Zr3Pt3Ge2C in #119 was studied in DFT-r2SCAN, where its theoretical density equals 10.09 g/cm³, its average distance from each atom to its closest neighbor equals 2.596 Å, its lattice parameter along the a axis equals 4.343 Å, its c-axis lattice parameter equals 17.74 Å and its mean first-shell distance ⟨R⟩ for the Zr site equals 2.830 Å.
Li2RuIn in #216 was studied in DFT-r2SCAN, where its theoretical density equals 6.197 g/cm³, its average distance from each atom to its closest neighbor equals 2.714 Å, its lattice parameter along the a axis equals 6.268 Å and its Ru-site bond length averaged over the 8 nearest neighbours equals 2.714 Å.
GeI2 in #166 was studied in r²SCAN+rVV10, where its theoretical density equals 5.051 g/cm³, its average distance from each atom to its closest neighbor equals 3.001 Å, its lattice parameter along the a axis equals 4.221 Å, its c-axis lattice parameter equals 20.87 Å and its Ge-site bond length averaged over the 6 nearest neighbours equals 3.001 Å.
Within DFT-PBEsol, KAuTe in #194 is found to have a theoretical density of 6.557 g/cm³, an average distance from each atom to its closest neighbor of 3.008 Å, a lattice parameter along the a axis of 4.666 Å, a c-axis lattice parameter of 9.770 Å and a K-site bond length averaged over the 12 nearest neighbours of 3.636 Å. When KAuTe (P63/mmc) is measured, a = 4.646, c = 9.744 Å (InNi2 (filled NiAs) type).
Within DFT-r2SCAN, Rh2AgIn in #123 is found to have a theoretical density of 11.10 g/cm³, an average distance from each atom to its closest neighbor of 2.739 Å, a lattice parameter along the a axis of 3.182 Å, a c-axis lattice parameter of 6.330 Å and an Ag-site bond length averaged over the 8 nearest neighbours of 2.775 Å.
Within DFT-HSE06, ordered Sr0.5Ca0.5S2 in #13 is found to have a theoretical density of 2.848 g/cm³, an average distance from each atom to its closest neighbor of 2.391 Å, a lattice parameter along the a axis of 8.719 Å, a unit-cell edge length b of 4.534 Å, a c-axis lattice parameter of 8.580 Å and a conventional unit cell angle β of 118.4 deg.
Au2Pb2BiSb in #115 was studied in DFT-r2SCAN, where its theoretical density equals 11.24 g/cm³, its average distance from each atom to its closest neighbor equals 2.996 Å, its mean nearest-neighbour (NN) distance of antimony for a coordination number of 4 equals 2.964 Å and its mean nearest-neighbour (NN) distance of bismuth for a coordination number of 4 equals 3.060 Å.
Within DFT-r2SCAN, Zr4TiGa in #123 is found to have a theoretical density of 6.399 g/cm³, an average distance from each atom to its closest neighbor of 2.988 Å, a lattice parameter along the a axis of 3.126 Å, a c-axis lattice parameter of 12.81 Å and a Ga-site bond length averaged over the 12 nearest neighbours of 3.002 Å.